DFT results

Crystal  Space group  Case  Theory  Speed of sound (shear waves, polycrystal) [km s⁻¹]  Elastic Debye temperature θD [K]
triclinic YSc2GaN4  P1  P1 chemical order, 54% hetero-pairs  MACE-MPA-0 (machine-learned potential)  4.069  589.4
monoclinic CaNb2Se6  C2/m  -  r²SCAN  1.899  208.0
K2PbCl4  C2/m  -  r²SCAN  1.634  172.0
Ta2W2Co  I4/mmm  on the lattice of Ta2W2Ru  r²SCAN  2.481  326.3
triclinic Cu2HgPbS3Se  P1  P1 chemical order, 50% hetero-pairs  PET-OMAD-S (machine-learned potential)  1.564  186.6
orthorhombic Y2ScInN4  Fmmm  -  PET-OMat-S (machine-learned potential)  4.130  572.1
monoclinic VMoB2  Cc  -  PET-OMat-S (machine-learned potential)  5.267  810.9
CsMg3CdP3  Pmm2  -  r²SCAN  2.518  282.6
orthorhombic Nb2SeS  Fmm2  -  SevenNet-l3i5 (machine-learned potential)  2.543  329.4
Rh2AgCu3  P4/mmm  -  r²SCAN  2.210  312.7
tetragonal Sc4ZrTaCo6  I4/mmm  -  r²SCAN  3.219  426.0
Zn2Si2P3Sb  C2  -  GGA-PBEsol  3.418  412.6
LiAgPb2S3  Cm  -  GGA-PBEsol  1.567  183.3
rhombohedral Pt2Cu2Mn  R-3m  lattice parameters set to Pt2Cu2Al values  GGA-PBEsol  2.272  317.3
tetragonal Co5Al  P4/mmm  -  GGA-PBEsol  3.340  503.4
orthorhombic PtAgCuAl  Pmmm  -  GGA-PBEsol  2.094  290.1